Crystal; Space group; Method; Volume [Å3/atom]
NiPtZn₆; Fmmm, No. 69; DFT (r2SCAN); 13.4
Ir₂NiY₂; Immm, No. 71; DFT (r2SCAN); 19.1
Ba2LaIn3; Cmmm; DFT (r2SCAN); 36.0
Cs2SrBr3Cl; Immm; r²SCAN+rVV10; 42.2
PtYZn; P6̄2m, No. 189; DFT (r2SCAN); 19.5
Ga₂Mg₁₂Pd₅; C2/m, No. 12; DFT (r2SCAN); 18.6
BiIn₃Se; P2₁/m, No. 11; r²SCAN+rVV10; 30.0
Au₃LaSn₂; Immm, No. 71; DFT (r2SCAN); 23.5
La4RhGe3; Pmm2; DFT (r2SCAN); 26.2
Au₆Ca₂Sn; P3̄m1, No. 164; DFT (r2SCAN); 21.6
C₄TeY₆; Cmcm, No. 63; DFT (r2SCAN); 19.8
Au₅Ba₁₂Mg; Immm, No. 71; DFT (r2SCAN); 43.5